Computed values

1. SiO2 (silicon(IV) oxide) (space group P3121), α-quartz structure, in compression along [10-10], other stresses relaxed: r²SCAN volumetric strain (expansion positive) under 0.8% compressive strain -0.6 %, volumetric strain (expansion positive) under 2% compressive strain -1.5 %, volumetric strain (expansion positive) under 4% compressive strain -3.1 %, volumetric strain (expansion positive) under 6% compressive strain -4.7 %, volumetric strain (expansion positive) under 8% compressive strain -6.2 %, volumetric strain (expansion positive) under 10% compressive strain -7.7 %
2. NiSi (nickel monosilicide) (space group Pnma), MnP-type structure, axes b < a < c, in biaxial tension in (010), equal strains in the plane, free along its normal: r²SCAN relative volume change at 20% biaxial strain 14.6 %
3. W (wolfram) (space group Im-3m), in shear on (001) along [100], other stresses relaxed: r²SCAN volume strain ε_V under 1.4% applied shear strain 0.0 %, volume strain ε_V under 3.5% applied shear strain 0.1 %, volume strain ε_V under 7% applied shear strain 0.3 %, volume strain ε_V under 10.5% applied shear strain 0.6 %, volume strain ε_V under 14% applied shear strain 1.1 %, volume strain ε_V under 17.5% applied shear strain 1.7 %
4. AlN (aluminium nitride) (space group P63mc), ordered alloy formed by replacing 1 out of every 8 N atoms with Si, wurtzite structure, neutral Al8N7Si cell of symmetry P3m1, in tension along [0001], other stresses relaxed: r²SCAN (remark: run without spin, though a magnetic state lies lower at the highest stress) volume strain ε_V in tension at ε = 1% 0.6 %, volume strain ε_V in tension at ε = 2.5% 1.5 %, volume strain ε_V in tension at ε = 5% 3.0 %, volume strain ε_V in tension at ε = 7.5% 4.8 %, volume strain ε_V in tension at ε = 8.8% 5.7 %, volume strain ε_V in tension at ε = 10% 6.6 %
5. ZrB2 (space group P6/mmm), AlB2-type structure, in shear on (10-10) along [-12-10], other stresses relaxed: r²SCAN volume strain ε_V under 19.2% applied shear strain 3.7 %, volume strain ε_V under 21% applied shear strain 4.9 %
6. C (carbon) (space group Fd-3m), ordered alloy formed by replacing 1 out of every 16 C atoms with Ga, neutral C15Ga cell of symmetry F-43m, in shear on (111) along [11-2], other stresses relaxed: r²SCAN volume strain ε_V under 21% applied shear strain 0.9 %, volume strain ε_V under 22.8% applied shear strain 1.2 %, volume strain ε_V under 23.6% applied shear strain 1.4 %, volume strain ε_V under 24.1% applied shear strain 1.9 %
7. TiN (titanium(III) nitride) (space group Fm-3m), in shear on (001) along [100], other stresses relaxed: r²SCAN volume strain ε_V under 1.4% applied shear strain 0.0 %, volume strain ε_V under 3.5% applied shear strain 0.0 %, volume strain ε_V under 7% applied shear strain 0.0 %, volume strain ε_V under 10.5% applied shear strain 0.0 %, volume strain ε_V under 14% applied shear strain 0.1 %, volume strain ε_V under 17.5% applied shear strain 0.3 %
8. BN (space group F-43m), in shear on (111) along [1-10], other stresses relaxed: r²SCAN volume strain ε_V under 21% applied shear strain 0.7 %, volume strain ε_V under 24.5% applied shear strain 1.0 %, volume strain ε_V under 28% applied shear strain 1.3 %, volume strain ε_V under 28.9% applied shear strain 1.5 %, volume strain ε_V under 29.3% applied shear strain 1.7 %
9. GaN (space group P63mc), wurtzite structure, in uniaxial strain normal to (11-20), lateral lattice held: r²SCAN volume strain ε_V in tension at ε = 1.2% 1.2 %, volume strain ε_V in tension at ε = 3% 3.0 %, volume strain ε_V in tension at ε = 6% 6.0 %, volume strain ε_V in tension at ε = 9% 9.0 %, volume strain ε_V in tension at ε = 12% 12.0 %, volume strain ε_V in tension at ε = 15% 15.0 %
10. GaAs (gallium monoarsenide) (space group F-43m), ordered alloy formed by replacing 1 out of every 8 Ga atoms with C, neutral Ga7CAs8 cell of symmetry F-43m, in tension along [111], other stresses relaxed: r²SCAN (remark: run without spin, though a magnetic state lies lower at the highest stress) volume strain ε_V in tension at ε = 1% 0.6 %, volume strain ε_V in tension at ε = 2.5% 1.4 %, volume strain ε_V in tension at ε = 5% 2.8 %, volume strain ε_V in tension at ε = 6.2% 3.6 %, volume strain ε_V in tension at ε = 7.5% 4.3 %, volume strain ε_V in tension at ε = 10% 6.1 %
11. Ru (elemental ruthenium) (space group P63/mmc), under a constant hydrostatic pressure of 4 GPa, in tension along [2-1-10], other stresses relaxed, stress and strain counted from the hydrostatic state: r²SCAN volume strain ε_V in tension at ε = 1% 0.5 %, volume strain ε_V in tension at ε = 2.5% 1.3 %, volume strain ε_V in tension at ε = 5% 2.6 %, volume strain ε_V in tension at ε = 7.5% 3.7 %, volume strain ε_V in tension at ε = 10% 4.7 %, volume strain ε_V in tension at ε = 12.5% 5.4 %
12. Mo (molybdenum) (space group Im-3m), in tension along [221], other stresses relaxed: r²SCAN volume strain ε_V in tension at ε = 15% 5.7 %, volume strain ε_V in tension at ε = 17.5% 6.9 %, volume strain ε_V in tension at ε = 20% 7.9 %